1. cubic Mn₃Si (Fm3̄m), (110) face: RPBE (remark: on (110), next to Mn and Si) RPBE dissociative adsorption energy of N₂ (adjacent fragments) -1.07 eV
2. MnCo5Al4 (P4/mmm), (110) surface: RPBE (remark: on (110), next to Al, Co and Mn) RPBE dissociative adsorption energy of N₂ (adjacent fragments) -1.31 eV
3. DyRu2B (Pnma), (001) surface: RPBE (remark: on (001), next to B, Dy and Ru) RPBE dissociative adsorption energy of N₂ (adjacent fragments) -1.83 eV
4. orthorhombic MnFeAl₁₂ (Amm2), (111) face: RPBE (remark: on the first side of (111), next to Al) RPBE dissociative adsorption energy of N₂ (adjacent fragments) -1.26 eV
5. Ta2BS (P63/mmc), (0001) surface: RPBE (remark: on (0001), next to B and Ta) RPBE dissociative adsorption energy of N₂ (adjacent fragments) -0.41 eV
6. cubic Ca₃PbN (Pm3̄m), (100) face: RPBE (remark: on the Ca2N side of (100), next to Ca, N and Pb) RPBE dissociative adsorption energy of N₂ (adjacent fragments) 0.15 eV
7. rhombohedral Fe₃Co₃Si₂ (R3m), (112̄0) face: RPBE (remark: on (11−20), next to Co, Fe and Si) RPBE dissociative adsorption energy of N₂ (adjacent fragments) -0.07 eV
8. Hf3TiC4 (Pm-3m), (100) surface: RPBE (remark: on the HfTiC2 side of (100), next to C, Hf and Ti) RPBE dissociative adsorption energy of N₂ (adjacent fragments) -0.19 eV
9. V2CP MAX phase (P63/mmc), (10-10) surface: RPBE (remark: on (10−10), next to C, P and V) RPBE dissociative adsorption energy of N₂ (adjacent fragments) 0.40 eV
10. TaNiSi (Pnma), (101) surface: RPBE (remark: on (101), next to Ni, Si and Ta) RPBE dissociative adsorption energy of N₂ (adjacent fragments) -2.08 eV
11. TmPtGa (Pnma), (101) surface: RPBE (remark: on (101), next to Ga, Pt and Tm) RPBE dissociative adsorption energy of N₂ (adjacent fragments) 0.06 eV
12. orthorhombic Ru₂Ir₂PtB₅ (Imm2), (101) face: RPBE (remark: on the B side of (101), next to B and Ru) RPBE dissociative adsorption energy of N₂ (adjacent fragments) 1.28 eV
13. tetragonal CaIrAl₄Si₂ (P4/mmm), (102) face: RPBE (remark: on (102), next to Al, Ca and Si) RPBE dissociative adsorption energy of N₂ (adjacent fragments) -0.49 eV